Q: What does hybrid DFT (HSE06) give for the (110) surface of rock-salt BaTe [Fm-3m] (7.5 Å film)?
A: The calculated bandgap energy is 1.57 eV.

Task: estimate the PW91 result for Nb3TiO8 [Cmmm].
Answer: mean density of states in a window of roughly ±0.4 eV centred on EF 0.513 states/eV per atom

Task: estimate the HSEsol result for a (11-20) slab of ordered Ga0.5Al0.5P [R3m] (thickness t = 7.7 Å).
Answer: CBM depth below vacuum 4.16 eV

Task: estimate the HSE06@PBE result for CsNC [Amm2].
Answer: calculated maximum gap around the Fermi energy 5.607 eV and calculated E_LUMO − E_HOMO 5.607 eV

Q: What does DFT (PBE) give for a (110)-oriented film of niobium metal (roughly 9 Å in thickness, outermost Nb sites occupied by Ta)?
A: The average distance from each atom to its closest neighbor is 2.782 Å, the separation of the outermost nuclei along the surface normal is 6.841 Å and the nearest-neighbour distance from a substitution site to the rest of the slab is 2.782 Å.

Q: What does HSE06@PBE give for scheelite-type zirconium germanate?
A: The calculated Eg (direct) is 6.004 eV.

Task: estimate the DFT (PBEsol) result for a (10-10) slab of NiAs-type chromium monotelluride (thickness t = 7.0 Å).
Answer: magnetic moment per atom 1.95 Bohr magnetons per atom

Task: estimate the DFT (PBE) result for the (100) surface of tetragonal SrTiO3 [I4/mcm] (11.1 Å film).
Answer: average distance from each atom to its closest neighbor 1.999 Å, slab thickness between the outermost nuclei 10.40 Å and shortest nearest-neighbor distance 1.764 Å

Task: estimate the LDA (VWN) result for a 2D sheet of zirconium monochloride [R-3m] (1L) (remark: doubtful).
Answer: mean density of states in a window of roughly ±0.2 eV centred on EF 0.247 states/eV per atom

Task: estimate the revPBE+SOC result for a (100) slab of TiNb [Cmmm] (thickness t = 4.9 Å).
Answer: mean density of states in a window of roughly ±0.2 eV centred on EF 1.533 states/eV per atom

Q: What does DFT (PBEsol) give for a (111) slab of L12 Fe3Ni (thickness t = 6.0 Å) (remark: doubtful)?
A: The magnetic moment per atom is 2.15 Bohr magnetons per atom.

Q: What does DFT-LDA give for ordered Hf0.25Zr0.5Ti0.25N [Pmm2] (remark: doubtful: it includes the strain energy of another functional's geometry)?
A: The E_form is -2.14 eV/atom.